DFT results

Σ = 17 (530) boundary in copper / LDA (CP2K, on a learned potential's structure, grid ry: 600, mesh ang: 28, transmission mesh ang: 130) / specific resistance 0.134 fΩ m²
Σ9(114) CSL boundary in molybdenum in its second atomic arrangement / LDA (CP2K, unrelaxed, basis: double-ζ polarised, grid ry: 600, mesh ang: 30, reach ang: 12, transmission mesh ang: 130) / specific resistance 1.005 fΩ m²
Ru(101̄2) GB in a 2× supercell with C_Ru at the expanded site / r²SCAN (CP2K, on a learned potential's structure, mesh ang: 28, transmission mesh ang: 130) / specific resistance 0.721 fΩ m²
Cu Σ13(134) GB with interstitial O at site 1 / r²SCAN (CP2K, on a learned potential's structure, mesh ang: 28, transmission mesh ang: 130) / specific resistance 0.55 fΩ m²
Mo Σ27(552) GB with S segregated to interstitial position 1 / r²SCAN (CP2K, on a learned potential's structure, mesh ang: 28, transmission mesh ang: 130) / specific resistance 0.842 fΩ m²
a (11-24) grain boundary in Ru / LDA (CP2K, unrelaxed, basis: double-ζ polarised, transmission mesh ang: 130) / specific resistance 0.777 fΩ m²
(101̄2) GB in Ru interstitially doped with O at positions 1 and 3 / r²SCAN (CP2K, on a learned potential's structure, mesh ang: 28, transmission mesh ang: 130) / specific resistance 0.945 fΩ m²
a Σ9(221) grain boundary in Cu with S in hole 1 and C in hole 3 and its roomy atom taken out and S for its tight atom / LDA (CP2K, on a learned potential's structure, mesh ang: 28, transmission mesh ang: 130) / specific resistance 1.770 fΩ m²